Computed values

| Crystal | Space group | Case | Functional | Remark | Energy of defect formation with the Fermi level at the gap centre [eV] |
|---|---|---|---|---|---|
| Te$_2$Se | P6$_3$mc, No. 186 | $\mathrm{As_{Se}}$, in the growth environment that most promotes this defect | r2SCAN+rVV10 with HSE06 band edges | - | 0.97 |
| Cu2HgSiTe3S | Cm | La on Hg's site, in the growth that favours it most | r2SCAN+rVV10 with HSE06 band edges | - | 1.81 |
| α-tin monoselenide | Pnma, No. 62 | $\mathrm{In_{Sn}}$, in the growth environment that most promotes this defect | r2SCAN+rVV10 with HSE06 band edges | - | 0.46 |
| BaAl$_4$O$_7$ | Pnma, No. 62 | $\mathrm{H_{i}}$, in the growth environment that most promotes this defect | r2SCAN with HSE06 band edges | further charges may be stable | 0.66 |